BaSrAsI (space group R3m), -0.8% biaxial strain in the (11-20) plane by MACE-MPA-0 (machine-learned potential) -> V/N 39.0 Å³/atom
PbGe3Si (space group Imm2), +1.5% uniaxial strain along [010] by r2SCAN -> distance from germanium to the furthest atom in its first coordination sphere 2.682 angstrom, mean transverse normal strain -0.381 %